DFT results

At the r2SCAN meta-GGA level, SnMn7N2 (P4/mmm, #123) shows an electronic DOS at the Fermi energy of 0.47 per eV per atom.

According to r2SCAN meta-GGA, Sn2Mn2Sc2C (C2/m, #12) has a ρλ along the worst axis of 59.9 ×10⁻¹⁶ Ω m².